First-principles data

formula  symmetry  system  theory  remark  result
Ga2 Ge1 S1  I4̄2d, No. 122  -  r²SCAN  -  root-mean-square displacement of Ga along one axis at 0 K 0.045 Å; root-mean-square displacement of Ge along one axis at 0 K 0.042 Å; root-mean-square displacement of S along one axis at 0 K 0.050 Å
NaInW2O8  P2/c  at 300 K  r²SCAN  -  frequency below which phonons contribute 50% of κ_L 53 1/cm; frequency below which phonons contribute 90% of κ_L 224 1/cm
stannite Cu₂HgSnS₄  -  -  r²SCAN  -  root-mean-square displacement of sulfur along the c axis at 298 K 0.105 Å; rms displacement of S perpendicular to c at 298 K 0.104 Å
HgBeTe2  I-42d  -  HSE06+SOC  -  σ_a/τ (undoped, 900 K) 0.00042 ×10¹⁸ per Ω m s; undoped electrical conductivity over relaxation time along the c axis at 900 K 0.00020 ×10¹⁸ per Ω m s
Ni1 Pt3  P4/mmm, No. 123  -  r²SCAN  -  maximum phonon frequency 247 1/cm; mean vibrational frequency 139 1/cm; Θ_D from the first moment of the phonon DOS 268 K; maximum phonon gap 0 1/cm; zero-point energy (ZPE) 25.9 meV/atom; c_v at 298 K 0.148 J g⁻¹ K⁻¹
Ba1 Nd2 S5 Zn1  I4/mcm, No. 140  -  r²SCAN  -  root-mean-square displacement of Ba along one axis at 0 K 0.042 Å; root-mean-square displacement of Nd along one axis at 0 K 0.036 Å; root-mean-square displacement of Zn along one axis at 0 K 0.045 Å; root-mean-square displacement of S along one axis at 0 K 0.055 Å
Fe3 N1 Pt1  Pm3̄m, No. 221  -  PBEsol  -  minority-spin electron-phonon coupling constant λ 0.70; transport EPC parameter in the minority spin channel 0.69
Ag2 Se2 Sr1  P3̄m1, No. 164  -  HSE06  -  high-frequency dielectric constant 6.56; refractive index 2.56; n_max − n_min 0.024; sub-bandgap reflectance 0.192; electronic part of the polarisability (α_el) 18.9 Å³ per formula unit
AuGeAs  C2  holes  HSE06+SOC  -  maximum PF/τ at room temperature with a Seebeck coefficient of at least 100 μV/K in magnitude 11 ×10¹⁰ W/(m K² s); maximum PF/τ at 600 K with a Seebeck coefficient of at least 100 μV/K in magnitude 54 ×10¹⁰ W/(m K² s)
davidlloydite (Zn₃(AsO₄)₂·4H₂O)  -  p-type transport  r2SCAN+SOC  The holes are so heavy that they may hop rather than move in bands, which the calculation assumes  Seebeck coefficient S at T = 600 K and doping concentration 1e+18 cm⁻³ 820 μV/K; Seebeck coefficient S at T = 600 K and doping concentration 1e+19 cm⁻³ 621 μV/K; Seebeck coefficient S at T = 600 K and doping concentration 1e+20 cm⁻³ 423 μV/K; Seebeck coefficient S at T = 600 K and doping concentration 1e+21 cm⁻³ 224 μV/K
Dion–Jacobson CsNdTa₂O₇  P4/mmm, No. 123  -  r²SCAN  has imaginary modes  min. phonon freq. (imag. as negative) -154 1/cm; maximum phonon frequency 934 1/cm
post-perovskite magnesium metagermanate  -  -  r²SCAN  -  (∂E_g/∂T)_V at room temperature -0.80 meV/K; band gap ZPR at fixed lattice parameters -597 meV; phonon-induced band gap shift at room temperature (fixed lattice, including zero-point motion) -717 meV
Sr6TeSe2S3  C2/m  at 300 K  r2SCAN+rVV10  -  lattice thermal conductivity κ_L of an individual 100 nm crystallite along the a axis 2.8 W/(m·K); κ_L along b in a single 100 nm grain 3.4 W/(m·K); lattice thermal conductivity κ_L of an individual 100 nm crystallite along the c axis 3.0 W/(m·K)
double perovskite Ca₂MgTeO₆  -  -  r²SCAN  -  pressure dependence ∂ν_i/∂P of the highest-frequency vibration 6.2 cm-1/GPa; Gruneisen parameter of the highest phonon mode 1.17; minimum phonon Gruneisen parameter with a low-frequency cutoff of 50 cm-1 0.64; volumetric elastic modulus 141 GPa
Sr3PtO6  R-3  at 300 K  r²SCAN  -  lattice thermal conductivity κ_L of an individual 100 nm crystallite along the a axis 3.2 W/(m·K); κ_L along b in a single 100 nm grain 3.2 W/(m·K); lattice thermal conductivity κ_L of an individual 100 nm crystallite along the c axis 2.5 W/(m·K)
Ca2 O4 Pt1  Pbam, No. 55  mobile electrons  r2SCAN+SOC  -  Seebeck coefficient S at room temperature and doping concentration 1e+18 cm⁻³ -653 μV/K; Seebeck coefficient S at room temperature and doping concentration 1e+19 cm⁻³ -455 μV/K; Seebeck coefficient S at room temperature and doping concentration 1e+20 cm⁻³ -262 μV/K; Seebeck coefficient S at room temperature and doping concentration 1e+21 cm⁻³ -98 μV/K